First-principles data

1. monoclinic zirconia (#14), Si$_{\mathrm{Zr}}$-Ge$_{\mathrm{Zr}}$ pair, charge +1, spin 1/2, about C1 symmetry, nucleus: Zr with 7 O at 2.00 to 2.44 Å, 2.12 Å from the atom with the most spin: PBEsol on HSE06 geometries (remark: the isotropic part is numerically unsure by about 3 MHz; the isotropic part lacks core polarization) ⁹¹Zr isotropic hyperfine coupling constant 8.96 MHz